With GGA-PBE, we obtain for the (110) surface of ordered Sn$_{0.5}$Ge$_{0.5}$Se$_{0.5}$Te$_{0.5}$ (P4mm) (5.9 Å film) a VBM depth below vacuum of 4.21 eV.